Ta2CrSi6 (C222) | r²SCAN | N(E_F) including spin-orbit coupling: 0.15 per eV per atom | SOC-corrected cohesive energy: 5.48 eV per atom
Pd3Sn4 (C2/m) | r²SCAN | N(E_F) including spin-orbit coupling: 0.32 per eV per atom